Computed values

compound; symmetry; system; method; remark; result
wurtzite AlN; -; scandium replacing aluminum next to calcium replacing aluminum (ScAl–CaAl), charge 0, spin 1/2, about C1 symmetry, nucleus: Sc with 5 N at 2.01 to 2.88 Å, part of the defect, 4.0 Å from the atom with the most spin; r2SCAN on HSE06 geometries; not checked against measurements; scandium-45 quadrupole coupling constant (QCC) -9.73 MHz
monoclinic ZrO₂; P2₁/c, no. 14; niobium replacing zirconium next to gallium replacing zirconium (NbZr–GaZr), charge +1, spin 1/2, about C1 symmetry, nucleus: O with 1 Ga at 2.15 Å and 2 Zr at 2.27 to 2.31 Å, with the most spin; r2SCAN on HSE06 geometries; a lower, rearranged state exists; "¹⁷O quadrupole coupling constant -12.8 MHz; integrated spin magnetization in the atom's Voronoi volume 0.805 electrons"
a-GaZnO (Ga:Zn = 2:1); -; "Ga atom (bonded to 4 O; 3.81 Å from the defect) at interstitial H (charge +1; as a hydroxyl; nearest metals Ga at 2.3 Å, Ga at 2.4 Å, Ga at 2.6 Å, Zn at 2.6 Å and Zn at 3.0 Å)"; LAK on r2SCAN geometries; "such values missed their lab check; a learned potential made the glass"; ⁷¹Ga NMR quadrupolar coupling parameter C_Q 19.2 MHz
polar Pca2₁ Hf₀.₅Zr₀.₅O₂ containing Ba on 3.12% of cation sites together with compensating O-site vacancies on 1.56% of O sites; -; biaxially strained (-2%) (111) film, single Zr₁₆Hf₁₅BaO₆₃ SQS, coherent polarization reversal by exchange of the polar and nonpolar spacer layers; HSE06 on r2SCAN+rVV10 geometries; -; theoretical E_gap (at the transition state) 5.4 eV
adsorbed CH₃CHCHCH₂ on Ir(100); -; -; RPBE//rev-vdW-DF2; the same calculation in rev-vdW-DF2 missed its lab check; formation energy ΔEf with respect to gaseous CH₄ and H₂ 3.28 eV
the reactant complex of the gas-phase protolysis VOCl3 + HN(CH3)2 → VO(N(CH3)2)Cl2 + HCl; -; singlet; ωB97M-V//ωB97X-D3(BJ); not checked against measurements; H − H(separated reactants) at 298 K -79.3 kJ/mol
a-InZnO (In:Zn = 5:1); -; "O atom (neighbours In at 2.08 Å (which has 4 O), In at 2.10 Å (5 O), In at 2.17 Å (6 O); 2.49 Å from the defect) at interstitial H (charge -1; as H on metal; nearest metals In at 1.8 Å, In at 1.9 Å, In at 2.1 Å, Zn at 3.1 Å and In at 3.4 Å)"; HSE06 ΔSCF on r2SCAN geometries; "not checked against measurements; a learned potential made the glass; the structure isn't a minimum in HSE06; usually not the lowest form at this charge; without the cell's charged background, about 0.2 eV higher per unit of positive charge"; EB(O 1s) − ⟨EB(O 1s, defect-free film)⟩ -0.64 eV
GaAl₃P₄; P4̄3m, no. 215; barium replacing aluminum (BaAl), alloy with ordered site occupancies; r2SCAN with HSE06 band edges; "a further charge may be stable; this method missed its lab check"; "max. stable charge state q 0.00 e; minimum stable charge q_min -1 e"
cubic In₂O₃; -; gold replacing indium (AuIn), In site type: 6 × O at mean 2.18 Å, spin polarization 0 μB at q = +2 and 1 μB at q = +1; DD-r2SCAN; "one charge is never the lowest (negative U); the carrier changes its orbital on the way; such barriers missed their lab check, and real ones can be far lower"; Marcus electron-capture barrier, q = +2 0.03 eV
additional zirconium atom in the amorphous Si₃N₄ matrix; -; q = +1, midgap Fermi level, mean over the most stable site in each supercell; PBEsol on r2SCAN geometries; "not checked against measurements; a learned potential made the glass; the guest binds to a flaw of the glass in some cells; an electronic state is unsure"; "solution energy referenced to bulk Zr 0.18 eV; solution energy with a gas-phase Zr atom as reference -6.61 eV"
solid Y(bipy)(hfac)3; -; molecular crystal, space group P21/c, 8 formula units per primitive cell, hypothetical packing copied from the Dy analogue, an ordered model of a disordered crystal; r2SCAN+rVV10//rev-vdW-DF2; the same calculation in rev-vdW-DF2 missed its lab check on differences between like compounds; "electronic sublimation energy (no vibrational corrections) 196.3 kJ/mol; latent heat of sublimation at 298 K, estimated by subtracting 2RT from the static energy 191.3 kJ/mol"
hydroxylated hexagonal La₂O₃(0001) (10.0 OH/nm²); -; "surface O atom (bonded to 3 La, and to Mo of the adsorbate; 0.3 Å below the adsorbate-free surface's top heavy atom) beside intact adsorbed MoF6, 0.83 nm⁻² coverage"; PBEsol ΔSCF on r2SCAN+rVV10 geometries; "its lab check passed, but had no case like this; one of several forms of this termination; the surface is metastable, as it has a lower form; the substrate's O line converged slowly; a bond of the surface opens; a little less sure, as it converged slowly"; O 1s binding energy shift relative to the substrate peak 2.90 eV
gaseous AlO2; -; name: aluminium dioxide; binary-encounter-Bethe (BEB) theory on G0W0 levels//ωB97X-D3(BJ); not checked against measurements; "total ionisation cross section σ_ion for 100 eV electrons 6.21 Å²; total ionisation cross section σ_ion for 200 eV electrons 5.12 Å²; total ionisation cross section σ_ion for 500 eV electrons 3.10 Å²; total ionisation cross section σ_ion for 1000 eV electrons 1.90 Å²"
clean InAs(110) surface; -; "surface As atom (bonded to 3 In, and to Hf of the adsorbate; 0.4 Å below the adsorbate-free surface's top heavy atom) beside the adsorbed product of the step HfCl4 → HfCl3* + Cl*, 0.64 nm⁻² coverage"; r2SCAN ΔSCF on r2SCAN+rVV10 geometries; "its lab check passed, but had no case like this; the product may have lower forms"; "As 3d5/2 binding energy shift relative to the substrate peak 0.25 eV; As 3d5/2 BE shift from the substrate line (initial-state part only) -0.01 eV; relaxation contribution to the As 3d5/2 chemical shift with respect to the substrate peak 0.26 eV"
low-density amorphous InGaZnO₄ (4.75 g/cm³); -; "O atom (of a hydroxyl; neighbours Zn at 1.98 Å (which has 4 O), Zn at 2.10 Å (3 O), In at 2.44 Å (5 O); H at 0.976 Å; 0.98 Å from the defect) at two interstitial H from a split H2 (charge 0; as one H on metal and a hydroxyl; the metals nearest to either H are In at 1.7 Å, Zn at 2.4 Å, Zn at 2.4 Å, In at 2.8 Å and Zn at 3.4 Å)"; HSE06 ΔSCF on r2SCAN geometries; "a learned potential made the glass; the structure isn't a minimum in HSE06"; EB(O 1s) − ⟨EB(O 1s, defect-free film)⟩ 1.76 eV
bare Ge(100), with buckled dimers (p(2×2)); -; "C atom (in C4H10N; bonded to 2 H, N and C; one of 2 alike) of the adsorbed product of the step SiH2(NEt2)2 → SiH2(NEt2)* + NEt2*, coverage 0.78 per nm²"; PBEsol ΔSCF on r2SCAN+rVV10 geometries; "its lab check passed, but had no case like this; the product may have lower forms"; binding energy Eb of the carbon 1s level with respect to the vacuum level of the surface without adsorbates (calibrated to one measured line) 290.13 eV